Calculated properties

Formula & Symmetry & Case & measured & Functional & Result \\
\hline
MnCoNi2 & Pmmm & - & - & PET-OMat-S (machine-learned potential) & Voigt–Reuss–Hill shear modulus 70.81 GPa; Young's modulus E in the Hill approximation 184.5 GPa \\
HfNb3N4 & P-6m2 & - & - & PET-OMAD-S (machine-learned potential) & Voigt–Reuss–Hill shear modulus 152.1 GPa; Young's modulus E in the Hill approximation 385.8 GPa; elastic constant C11 477.7 GPa; elastic constant C12 177.1 GPa; elastic constant C13 176.8 GPa; elastic constant C33 484.9 GPa \\
In7GaTeSe7 & P3m1 & - & - & PET-MAD-S 1.6+D3(BJ) (machine-learned potential) & Voigt–Reuss–Hill shear modulus 15.67 GPa; Young's modulus E in the Hill approximation 39.76 GPa; elastic constant C11 68.53 GPa; elastic constant C12 22.94 GPa; elastic constant C13 12.51 GPa; elastic constant C33 38.69 GPa \\
GaB3N2P2 & P3m1 & - & - & PET-OMat-S (machine-learned potential) & Voigt–Reuss–Hill shear modulus 120.7 GPa; Young's modulus E in the Hill approximation 294.1 GPa; elastic constant C11 316.4 GPa; elastic constant C12 126.6 GPa; elastic constant C13 48.29 GPa; elastic constant C33 493.5 GPa \\
Mg2CdZnO4 & Cm & - & - & MACE-MPA-0 (machine-learned potential) & Voigt–Reuss–Hill shear modulus 31.46 GPa; Young's modulus E in the Hill approximation 85.45 GPa; Voigt-Reuss-Hill Poisson ratio ν_VRH 0.358; polycrystalline longitudinal elastic wave velocity vl 5.608 km s⁻¹; polycrystalline shear wave velocity 2.637 km s⁻¹; ΘD (elastic) 372.8 K \\
TiAl & P4/mmm & on the lattice of MnAl & unstrained TiAl (γ, P4/mmm): shear modulus = 75.7 GPa (298 K), Young's modulus = 170 GPa (approximate value) & PET-OMat-S (machine-learned potential) & Voigt–Reuss–Hill shear modulus 99.49 GPa; Young's modulus E in the Hill approximation 260.4 GPa; elastic constant C11 333.6 GPa; elastic constant C12 149.2 GPa; elastic constant C13 203.9 GPa; elastic constant C33 263.1 GPa \\
In3AlGaN5 & Cm & - & - & MACE-MPA-0 (machine-learned potential) & Voigt–Reuss–Hill shear modulus 58.05 GPa; Young's modulus E in the Hill approximation 150.8 GPa \\
Hf2AlB2 & Cmmm & - & - & SevenNet-l3i5 (machine-learned potential) & Voigt–Reuss–Hill shear modulus 91.34 GPa; Young's modulus E in the Hill approximation 236.2 GPa; Voigt-Reuss-Hill Poisson ratio ν_VRH 0.293; polycrystalline longitudinal elastic wave velocity vl 5.554 km s⁻¹; polycrystalline shear wave velocity 3.005 km s⁻¹; ΘD (elastic) 421.2 K \\
Sn2Ge3Si3 & P3m1 & - & - & SevenNet-l3i5 (machine-learned potential) & Voigt–Reuss–Hill shear modulus 25.08 GPa; Young's modulus E in the Hill approximation 65.78 GPa; elastic constant C11 93.45 GPa; elastic constant C12 42.19 GPa; elastic constant C13 37.83 GPa; elastic constant C33 100.4 GPa \\
RuSe2 & Pa-3 & - & - & PBE+D3(BJ) & Voigt–Reuss–Hill shear modulus 100.4 GPa; Young's modulus E in the Hill approximation 247.2 GPa; elastic constant C11 335.1 GPa; elastic constant C12 62.15 GPa; elastic constant C44 81.63 GPa \\
Co4B3 & C2/c & - & - & PET-OMat-S (machine-learned potential) & Voigt–Reuss–Hill shear modulus 96.14 GPa; Young's modulus E in the Hill approximation 256.8 GPa; Voigt-Reuss-Hill Poisson ratio ν_VRH 0.336; polycrystalline longitudinal elastic wave velocity vl 7.107 km s⁻¹; polycrystalline shear wave velocity 3.535 km s⁻¹; ΘD (elastic) 584.1 K \\
rock-salt silver chloride & - & - & shear modulus = 8.1 GPa (rock salt, 300 K, Hill average of single-crystal constants, ultrasonic pulse), Young's modulus = 20 GPa, C11 = 59.85 GPa (NaCl type, single crystal, 300 K), C12 = 35.8 GPa (295 K), C44 = 6.16 GPa (rock-salt, single crystal, 300 K) & GFN1-xTB (tight binding) & Voigt–Reuss–Hill shear modulus 8.88 GPa; Young's modulus E in the Hill approximation 25.44 GPa; elastic constant C11 105.2 GPa; elastic constant C12 42.25 GPa; elastic constant C44 2.36 GPa \\